DFT results

1. diamond-cubic Ge (Fd-3m), Bi on Ge's site next to S on Ge's site, at the measured lattice, charge 0, spin 1/2, about Cs symmetry, nucleus: Bi with 3 Ge at 2.69 to 2.72 Å, part of the defect, 3.58 Å from the atom with the most spin: r2SCAN on HSE06 geometries (remark: this charge is never the stable one; sensitive to the k-mesh; the isotropic part lacks core polarization) A_iso(²⁰⁹Bi) 331 MHz, anisotropic ²⁰⁹Bi hyperfine constant b (A∥ = a + 2b) -11.9 MHz